DFT results

[HSE] SiGeO4 (P1), at 6 GPa: calculated lowest direct bandgap = 6.644 eV
[GGA-PBEsol] orthorhombic KLiTe (potassium lithium telluride) (#62): bulk modulus B = 22 GPa